| crystal | symmetry | functional | result |
|---|---|---|---|
| orthorhombic ReGdB4 | Pbam, orthorhombic | DFT (r2SCAN) | nearest neighbours (B–B) 1.74 Å; nearest neighbours (Re–B) 2.33 Å; nearest neighbours (Gd–B) 2.68 Å |
| tetragonal Ga2AuRh3 | P4/mmm, tetragonal | DFT (r2SCAN) | nearest neighbours (Rh–Ga) 2.51 Å; nearest neighbours (Rh–Au) 2.84 Å |
| trigonal PtNaRbF6 | P312, trigonal | DFT (r2SCAN) | nearest neighbours (Pt–F) 1.95 Å; nearest neighbours (Na–F) 2.30 Å; nearest neighbours (Rb–F) 2.80 Å |
| orthorhombic SnScAgSe3 | Pnma, orthorhombic | r2SCAN+rVV10 | nearest neighbours (Ag–Se) 2.57 Å; nearest neighbours (Sc–Se) 2.69 Å; nearest neighbours (Sn–Se) 2.69 Å |
| hexagonal Ga2PtLa6 | P-62m, hexagonal | DFT (r2SCAN) | nearest neighbours (La–Pt) 3.07 Å; nearest neighbours (La–Ga) 3.12 Å |
| hexagonal Ga3FeY2 | P63/mmc, hexagonal | DFT (r2SCAN) | nearest neighbours (Fe–Ga) 2.65 Å; nearest neighbours (Y–Ga) 3.08 Å |
| hexagonal Zn3Rh2La | P6/mmm, hexagonal | DFT (r2SCAN) | nearest neighbours (Rh–Zn) 2.59 Å; nearest neighbours (La–Rh) 3.13 Å |
| monoclinic ScAgCa2Te4 | P2/m, monoclinic | r2SCAN+rVV10 | nearest neighbours (Sc–Te) 2.95 Å; nearest neighbours (Ag–Te) 3.01 Å; nearest neighbours (Ca–Te) 3.10 Å |